First-principles data

monoclinic AgFe₂O₄ in C2/m by r²SCAN+U => atomic volume 13.7 Å^3/atom
hexagonal hafnium dinitride in P6₃/mmc by an optimally tuned hybrid (PBE-based) => tuned fraction of short-range exact exchange 20.4 %, position variance ⟨r²⟩ − ⟨r⟩² of the tuning Wannier function 1.67 Å²
monoclinic TaNbI₈ in Cc by r²SCAN+D4 => ΔE_f -0.56 eV/atom
Li3LaBi2 in P-3m1 by HSE06 => calculated smallest direct band-gap energy E_g,dir 1.08 eV
Co6AsP2 in Amm2 by r2SCAN => ΔE_f -0.23 eV/atom
Rb2PH2 in Cm by r2SCAN => total magnetic moment per atom 0.00 μ_B/atom
BaMg2Br6 in P-31m by r²SCAN+rVV10 => atomic volume 31.7 Å^3/atom
tetragonal Th₃MnSb₄N₂ in P4mm by r2SCAN => atomic volume 24.7 Å^3/atom
MoTcRuZn in P4/nmm by r2SCAN => total magnetic moment per atom 0.00 μ_B/atom
orthorhombic Ta₂WMo₃P₂ in Fmm2 by r2SCAN => atomic volume 15.0 Å^3/atom
orthorhombic MnFeO₃ in Pnma by r²SCAN+rVV10 => ρ 4.83 g/cc, energy of cohesion 5.27 eV/atom [measured: MnFeO3 (bixbyite, Ia-3): density 4.945 g/cm³]
tetragonal BaCaTe₂ in I4₁/amd by r²SCAN+rVV10 => ΔE_f -1.96 eV/atom
tetragonal ZrNi₂ZnSb₂ in P4̄m2 by PBE => total magnetic moment per atom 0.00 μ_B/atom
triclinic bismuth zinc titanate in P1 by r²SCAN+rVV10 => calculated E_gap 2.46 eV
LiMnO2 in Pmmn, double counting: following, kelvin: 600 by PBEsol+DMFT at 600 K => percentage of magnetic-ion-derived states at the poorer edge of the DMFT gap E_g, reported as 0 if E_g is zero or set by a wide band 64 %
orthorhombic CsBaInTe₃ in Cmcm by PBE => atomic volume 47.5 Å^3/atom
scheelite-type holmium lithium fluoride by r²SCAN+rVV10 => modulus of rigidity 35 GPa, elastic modulus 93 GPa
orthorhombic bismuth trisulfide in Pnma by DD-r²SCANH with spin-orbit coupling => offset of the lowest direct gap above the band gap computed with DD-r²SCANH 0.22 eV
cubic MnFeCoPt in F4̄3m, double counting: fixed, kelvin: 600 by PBEsol+DMFT at 600 K with a fixed double counting => percentage of magnetic-ion-derived states at the poorer edge of the DMFT gap E_g, reported as 0 if E_g is zero or set by a wide band 0.0 %
orthorhombic Na₂BaTiSe₄ in Fddd by PBE => total magnetic moment per atom 0.00 μ_B/atom
cubic LuMgRhSn in F4̄3m by PBE => ΔE_f -0.46 eV/atom
orthorhombic K₂Mg₃SiP₄ in C222 by LAK => total magnetic moment per atom 0.00 μ_B/atom
monoclinic NaLi₃Zn₂O₄ in C2 by HSE06 => calculated E_gap 3.89 eV
triclinic Mo₃S₄ in P1̄ by r2SCAN => total magnetic moment per atom 0.08 μ_B/atom
Fe2OsSi in F-43m by r2SCAN => ρ 11.27 g/cc, decomposition energy ΔE_d (compound minus competing phases) -3 meV atom⁻¹, energy of cohesion 5.73 eV/atom, density of states at the Fermi level 0.46 per eV per atom
OsNb4N3H2 in P63/mmc, no spin by r2SCAN => ΔE_f -0.81 eV/atom
Sr2CoRuO6 in C2/m by r2SCAN => ρ 6.00 g/cc, decomposition energy ΔE_d (compound minus competing phases) 12 meV atom⁻¹, energy of cohesion 5.24 eV/atom
cubic TlIn₃Cl₄ in Pm3̄m by PBE => ρ 4.21 g/cc, decomposition energy ΔE_d (compound minus competing phases) 20 meV atom⁻¹, energy of cohesion 2.73 eV/atom
InCrCl3 in C2/c by r²SCAN+U => ρ 3.63 g/cc
orthorhombic LaNi₄Zn in Cmmm by r2SCAN => calculated E_gap 0.00 eV
cubic K₂MnIrO₆ in Fm3̄m by r2SCAN => atomic volume 11.3 Å^3/atom
CsBiCl6 in Fm-3m by r²SCAN+rVV10 => total magnetic moment per atom 0.00 μ_B/atom